## Zr<sub>4</sub>IrSi<sub>4</sub> (space group C2/m, monoclinic)
DFT-r2SCAN results
E<sub>f</sub>: -1.05 eV/atom

## ScCo<sub>5</sub> (space group P6/mmm, hexagonal)
DFT-PBE results
E<sub>f</sub>: -0.11 eV/atom

## RbNi(SeH)Se (space group Fmm2, orthorhombic)
r2SCAN+rVV10 results
E<sub>f</sub>: -0.54 eV/atom

## CsAuCl3 (space group P42/n)
r2SCAN+rVV10 results
E<sub>f</sub>: -1.25 eV/atom

## CaNi<sub>2</sub>Be<sub>2</sub> (space group I4/mmm, tetragonal)
DFT-r2SCAN results
E<sub>f</sub>: -0.05 eV/atom

## AgPO<sub>3</sub> (space group R3, rhombohedral)
DFT-PBE results
E<sub>f</sub>: -1.49 eV/atom

## 6H-PbI2 (space group P3m1)
r2SCAN+rVV10 results
E<sub>f</sub>: -0.73 eV/atom
lab value: PbI2 (P-3m1): formation enthalpy = -167 kJ/mol

## Mg<sub>3</sub>Ni<sub>2</sub>Si (space group Fd-3m, cubic)
DFT-r2SCAN results
E<sub>f</sub>: -0.36 eV/atom

## Pb<sub>3</sub>PdO<sub>4</sub> (space group P4mm, tetragonal)
HSE06+D3 results
E<sub>f</sub>: -0.85 eV/atom

## CuMnF<sub>6</sub> (space group P-1, triclinic)
r2SCAN+U results
E<sub>f</sub>: -2.27 eV/atom

## LiCoGe<sub>2</sub>O<sub>6</sub> (space group P1, triclinic)
r2SCAN+U results
E<sub>f</sub>: -1.76 eV/atom

## NiTiS<sub>2</sub> (space group P-3m1, trigonal)
DFT-r2SCAN results
E<sub>f</sub>: -1.12 eV/atom

## CoTiO3 (space group R3c)
DFT-r2SCAN results
E<sub>f</sub>: -2.45 eV/atom
lab value: CoTiO3 (trigonal, R-3): formation enthalpy = -1207.5 kJ/mol (298 K)

## YSb (space group P6<sub>3</sub>/mmc, hexagonal)
r2SCAN+rVV10 results
E<sub>f</sub>: -1.20 eV/atom
lab value: YSb (NaCl type, Fm-3m): formation enthalpy = -50 kcal/mol

## BaGa2SnS6 (space group P1)
r2SCAN+rVV10 results
E<sub>f</sub>: -1.12 eV/atom

## Ba<sub>2</sub>CrF<sub>6</sub> (space group P-1, triclinic)
r2SCAN+U results
E<sub>f</sub>: -3.70 eV/atom

## Gd<sub>2</sub>Cu<sub>5</sub>Ga<sub>12</sub> (space group I4/mmm, tetragonal)
r2SCAN+rVV10 results
E<sub>f</sub>: -0.33 eV/atom

## Cs<sub>2</sub>CuInCl<sub>6</sub> (space group P-3m1, trigonal)
r2SCAN+rVV10 results
E<sub>f</sub>: -1.70 eV/atom

## YGe3 (space group Pm-3m)
DFT-r2SCAN results
E<sub>f</sub>: -0.33 eV/atom

## Ca<sub>4</sub>YAs<sub>3</sub> (space group I4/mcm, tetragonal)
DFT-PBE results
E<sub>f</sub>: -1.02 eV/atom

## MgZrNb<sub>2</sub>N<sub>4</sub> (space group Pmma, orthorhombic)
DFT-r2SCAN results
E<sub>f</sub>: -1.56 eV/atom

## TiVF<sub>7</sub> (space group Imma, orthorhombic)
r2SCAN+U results
E<sub>f</sub>: -3.37 eV/atom

## Ba2PdTeO6 (space group Fm-3m)
DFT-r2SCAN results
E<sub>f</sub>: -1.91 eV/atom

## LiAc<sub>2</sub>Si<sub>2</sub>O<sub>7</sub> (space group P-42<sub>1</sub>m, tetragonal)
DFT-r2SCAN results
E<sub>f</sub>: -3.12 eV/atom

## KMnCrSe<sub>2</sub> (space group I-4m2, tetragonal)
DFT-HSE06 results
E<sub>f</sub>: -1.04 eV/atom

## Co<sub>2</sub>TiO<sub>4</sub> (space group Cmmm, orthorhombic)
r2SCAN+U+rVV10 results
E<sub>f</sub>: -2.05 eV/atom
lab value: Co2TiO4 (Fd-3m): formation enthalpy = -1447 kJ/mol (298 K)

## Li<sub>2</sub>Ni<sub>3</sub>F<sub>12</sub> (space group Cmm2, orthorhombic)
DFT-r2SCAN results
E<sub>f</sub>: -2.17 eV/atom

## Bi<sub>2</sub>CuO<sub>4</sub> (space group C2/c, monoclinic)
DFT-r2SCAN results
E<sub>f</sub>: -1.12 eV/atom

## Ta2VCoB4 (space group Amm2)
DFT-r2SCAN results
E<sub>f</sub>: -0.64 eV/atom

## Tl2HgSnSe4 (space group I-42m)
HSEsol results
E<sub>f</sub>: -0.41 eV/atom

## Cs2NaCuH6 (space group I4/mmm)
DFT-r2SCAN results
E<sub>f</sub>: -0.08 eV/atom

## RbBaFe<sub>2</sub>O<sub>3</sub>N (space group P-1, triclinic)
DFT-r2SCAN results
E<sub>f</sub>: -1.60 eV/atom